DFT results

crystal, space group, functional, E_f [eV atom⁻¹]
CoIrIn₆, Cmmm, DFT (r2SCAN), -0.14
SrCu₄Al, Cmmm, DFT (r2SCAN), -0.14
CrTi2O5, Cmcm, DFT (r2SCAN), -2.97
ordered Sc₀.₂₅Ga₀.₇₅N, Cmcm, hybrid DFT (HSE06), -0.79